DFT results

HISS run on regular Si atom (as a self-trapping site) near the interface of Si4O5N2 on Si(001), 1.8 Å into the amorphous Si4O5N2 from interface 1, at a site bonded to 4 N, Fermi level at the VBM of Si (remark: one site in one model; not checked against measurements) finished: E_form in charge state q = 0, referenced to the as-built neutral configuration = 0.00 eV
r2SCAN meta-GGA run on a regular O atom (as a self-trapping site) near the interface of amorphous HfO2 on amorphous SiO2, 4.6 Å into the amorphous HfO2 from interface 2, at a site bonded to 2 Hf, Fermi level at the VBM of amorphous HfO2 (remark: one site in one model; not checked against measurements) finished: E_form in charge state q = 0, referenced to the as-built neutral configuration = 0.00 eV
r2SCAN meta-GGA run on normal Si-Si bond close to the SiO2/Si0.25Ge0.75(001) interface, with the Si0.25Ge0.75 relaxed, 1.3 Å into the Si0.25Ge0.75 from interface 2, at a site bonded to 1 Ge + 2 O + 1 Si, Fermi level at the VBM of Si0.25Ge0.75 (remark: one site in one model; not checked against measurements) finished: E_form in charge state q = 0, referenced to the as-built neutral configuration = 0.00 eV
r2SCAN meta-GGA run on regular Si atom (as a self-trapping site) near the interface of HfO2/nitrided SiO2 on Si(001), 1.2 Å into the amorphous SiO2 from interface 2, the first interface of SiO2 with HfO2, at a site bonded to 4 O, Fermi level at the VBM of Si (remark: one site in one model; not checked against measurements) finished: E_form in charge state q = 0, referenced to the as-built neutral configuration = 0.00 eV
r2SCAN meta-GGA run on regular Si atom (as a self-trapping site) near the interface of amorphous SiO2 on amorphous InGaZnO4, 0.4 Å into the amorphous SiO2 from interface 2, at a site bonded to 4 O, Fermi level at the VBM of amorphous InGaZnO4 (remark: one site in one model; not checked against measurements) finished: E_form in charge state q = 0, referenced to the as-built neutral configuration = 0.00 eV
r2SCAN meta-GGA run on a regular Ge-Si bond near the interface of SiO2 on Ge(001), 0.2 Å into the amorphous SiO2 from interface 2, at a site bonded to 2 Ge + 1 O + 1 Si, Fermi level at the VBM of Ge (remark: one site in one model; includes a wider rearrangement of the stack; the defect moves or rebonds away from this site; not checked against measurements) finished: E_form in charge state q = +1, referenced to the as-built neutral configuration = 0.33 eV